DFT results

Bi2TiO5 (Cmc21), neutral Bi vacancy
functional: r²SCAN+rVV10
change in net magnetic moment per vacancy: 1 μ_B

tetragonal Co<sub>2</sub>Y<sub>3</sub>B<sub>2</sub>N<sub>3</sub> (I4/mmm, No. 139), neutral N-site vacancy
functional: r2SCAN
change in net magnetic moment per vacancy: 0.00 μ_B

monoclinic Ga<sub>2</sub>AlTe<sub>3</sub> (gallium aluminum telluride) (C2/m, No. 12), neutral Ga-site vacancy
functional: r2SCAN
change in net magnetic moment per vacancy: 0.07 μ_B

rhombohedral Pb<sub>4</sub>Bi<sub>2</sub>Te<sub>7</sub> (lead bismuth telluride) (R-3m, No. 166), neutral Pb-site vacancy
functional: r²SCAN+rVV10
change in net magnetic moment per vacancy: 0.00 μ_B

tetragonal Zr<sub>3</sub>O<sub>4</sub>Te<sub>2</sub> (I4/mmm, No. 139), neutral O-site vacancy
functional: r2SCAN
change in net magnetic moment per vacancy: 0.00 μ_B

monoclinic In<sub>3</sub>AlN<sub>4</sub> (indium aluminum nitride) (Cm, No. 8), neutral N-site vacancy
functional: r2SCAN
change in net magnetic moment per vacancy: 0.00 μ_B

AlNbO4 (Pbcn), neutral O vacancy
functional: r2SCAN
change in net magnetic moment per vacancy: 0.00 μ_B

rhombohedral GdMo<sub>16</sub>O<sub>44</sub> (gadolinium molybdenum oxide) (R-3, No. 148), neutral O-site vacancy
functional: r2SCAN
change in net magnetic moment per vacancy: -1.54 μ_B

monoclinic UZr<sub>3</sub>N<sub>4</sub> (uranium zirconium nitride) (P2/c, No. 13), neutral N-site vacancy
functional: r2SCAN
change in net magnetic moment per vacancy: 0.59 μ_B

Ba2NiScAsO3 (P4/nmm), neutral O vacancy
functional: r2SCAN
change in net magnetic moment per vacancy: 0.75 μ_B

orthorhombic intermetallic Sr<sub>3</sub>PtZn<sub>2</sub> (Pnma, No. 62), neutral Pt-site vacancy
functional: r2SCAN
change in net magnetic moment per vacancy: 0.00 μ_B

Ge2ON2 (Cmc21), neutral N vacancy
functional: r2SCAN
change in net magnetic moment per vacancy: 1 μ_B

orthorhombic Hf<sub>2</sub>ZrN (hafnium zirconium nitride) (Cmmm, No. 65), neutral N-site vacancy
functional: r2SCAN
change in net magnetic moment per vacancy: 0.00 μ_B

quadruple perovskite Mn<sub>4</sub>Cu<sub>3</sub>TmO<sub>12</sub>, neutral O-site vacancy
functional: r2SCAN
remark: 4f moments left out
change in net magnetic moment per vacancy: 2 μ_B

tetragonal CePtSi (cerium platinum silicide) (I4<sub>1</sub>md, No. 109), neutral Pt-site vacancy
functional: r2SCAN
change in net magnetic moment per vacancy: 0.03 μ_B

Ag6GeO4(SeO4) (I41/amd), neutral Ag vacancy
functional: r2SCAN
change in net magnetic moment per vacancy: 0.00 μ_B

tetragonal HgBeSe<sub>2</sub> (mercury beryllium selenide) (I-42d, No. 122), neutral Hg-site vacancy
functional: r²SCAN+rVV10
change in net magnetic moment per vacancy: 0.00 μ_B

orthorhombic Zr<sub>3</sub>IrN (zirconium iridium nitride) (Cmcm, No. 63), neutral N-site vacancy
functional: r2SCAN
change in net magnetic moment per vacancy: 0.00 μ_B

Bi3InO6 (R-3), neutral O vacancy
functional: r2SCAN
change in net magnetic moment per vacancy: 0.00 μ_B

BiNiO(AsO4) (P-1), neutral O vacancy
functional: r²SCAN+U
change in net magnetic moment per vacancy: 0.00 μ_B

scheelite-type W<sub>2</sub>DyNaO<sub>8</sub> (I-4, No. 82), neutral W-site vacancy
functional: r2SCAN
remark: 4f moments left out
change in net magnetic moment per vacancy: 0.00 μ_B

SrPdSi (P213), neutral Sr vacancy
functional: r2SCAN
change in net magnetic moment per vacancy: 0.00 μ_B

AlHf<sub>2</sub>N MAX phase, neutral Al-site vacancy
functional: r2SCAN
change in net magnetic moment per vacancy: 0.00 μ_B

orthorhombic GdTa<sub>3</sub>O<sub>9</sub> (gadolinium tantalum oxide) (Pnma, No. 62), neutral O-site vacancy
functional: r2SCAN
change in net magnetic moment per vacancy: 0.00 μ_B

orthorhombic SnZnN<sub>2</sub> (Pna2<sub>1</sub>, No. 33), neutral N-site vacancy
functional: r²SCAN+rVV10
change in net magnetic moment per vacancy: 0.00 μ_B

tetragonal KCuTe (potassium copper telluride) (P4/nmm, No. 129), neutral Cu-site vacancy
functional: r²SCAN+rVV10
change in net magnetic moment per vacancy: 0.00 μ_B

Zn2Sn2BiP3 (C2), neutral Zn vacancy
functional: r²SCAN+rVV10
change in net magnetic moment per vacancy: 0.00 μ_B

Mg2Al2Te2S3 (P-3m1), neutral S vacancy
functional: r2SCAN
change in net magnetic moment per vacancy: 0.00 μ_B

monoclinic Pb<sub>6</sub>Se<sub>5</sub> (lead selenide) (C2/m, No. 12), neutral Pb-site vacancy
functional: r²SCAN+rVV10
change in net magnetic moment per vacancy: 0.00 μ_B

tetragonal Cs<sub>2</sub>AuBr<sub>5</sub> (cesium gold bromide) (I4mm, No. 107), neutral Br-site vacancy
functional: r²SCAN+rVV10
change in net magnetic moment per vacancy: 0.62 μ_B

monoclinic Nd<sub>4</sub>Cu<sub>2</sub>O<sub>7</sub> (neodymium copper oxide) (C2/m, No. 12), neutral O-site vacancy
functional: r2SCAN
remark: 4f moments left out
change in net magnetic moment per vacancy: 0.00 μ_B

monoclinic In<sub>2</sub>Cu<sub>2</sub>TeS<sub>3</sub> (C2, No. 5), neutral In-site vacancy
functional: r2SCAN
change in net magnetic moment per vacancy: 0.00 μ_B